| Compound | Space group | System | Functional | Result |
|---|---|---|---|---|
| half-Heusler TiNiGe | - | +1.6% uniaxial deformation along [111] | SCAN | volume 14.7 Å³ per atom |
| intermetallic MnRuNi2Al4 | P4/mmm, no. 123 | - | r2SCAN | net magnetic moment 0.34 μB per atom |
| HfPt2S2Se4 | P3m1, no. 156 | - | LDA | computed band gap 0.30 eV |
| niobium iridium germanide NbIrGe | P-42m, no. 111 | - | r2SCAN | density 10.83 g/cm³; mean distance to the nearest neighbour 2.599 Å; lattice constant a 6.121 Å; lattice constant c 5.859 Å; mean distance from the Nb site to its first shell of neighbours 2.715 Å |